Computed values

| Formula | Symmetry | Theory | Pd d bandwidth Wd (middle 80% of filled states) [eV] |
|---|---|---|---|
| CsPd₂Sb₂ | C2/m | r2SCAN+rVV10 | 3.01 |
| SrPdSb | Pnma | r2SCAN+rVV10 | 2.52 |
| PdBi₂ | I4/mmm | DFT (r2SCAN) | 2.78 |
| Ca₅Pd₃Sb₂ | R-3m | r2SCAN+rVV10 | 1.51 |